{"formula": "α-cristobalite SiO2(101) with 4.9 single silanols per nm²", "case": "Cl atom (in AlClHO; bonded to Al) of the adsorbed product of the step O-AlCl2* + H2O → O-AlCl(OH)* + HCl (earlier: AlCl3 monomer binds at O-H and loses Cl as HCl), coverage 0.61 per nm²", "xc": "r2SCAN ΔSCF on r2SCAN+rVV10 geometries", "remark": "its lab check passed, but had no case like this; the product may have lower forms", "E_B(Cl 2p3/2) (adsorbate-free surface E_vac = 0, calibrated to one experimental line) [eV]": 205.14}
{"formula": "Si(100)-(2×1) with the dangling bond of every dimer atom saturated by one Cl", "case": "surface Cl atom (bonded to Hf of the adsorbate; 2.1 Å above the adsorbate-free surface's top heavy atom) beside reacted HfF4 (turned into ClF4Hf (with Cl from the slab, on Si)), surface coverage 0.85 nm⁻²", "xc": "PBEsol ΔSCF on r2SCAN+rVV10 geometries", "remark": "its lab check passed, but had no case like this; other products may be lower", "E_B(Cl 2p3/2) (adsorbate-free surface E_vac = 0, calibrated to one experimental line) [eV]": 204.15}